When Pt12FeMg3 (No. 123) is calculated with DFT-r2SCAN, the formation energy per atom is -0.55 eV atom⁻¹.